Simulation summary

r²SCAN gives substitutional N at the O site in amorphous InGaZnO4 quenched at 270 K/ps (at an O site originally bonded to Zn at 1.87 Å, Zn at 1.98 Å, In at 2.08 Å, In at 2.22 Å) (remark: a learned potential made the glass; not checked against measurements, and a related check on crystals missed; the RPA puts such levels lower in energy; one site in one model; includes a lasting rearrangement of the glass) a (+1/−1) transition level below the conduction band of 0.43 eV.